| formula | space group | case | functional | computed band gap E_g [eV] |
|---|---|---|---|---|
| ordered Hf₀.₇₅Ti₀.₂₅Se₁.₂₅Te₀.₇₅ | P3m1, #156 | at a pressure of 8 GPa | HSE06 hybrid DFT | 0.00 |
| Co₂TaSi₂ | I4/mmm, #139 | - | vdW-DF3-opt2 | 0.00 |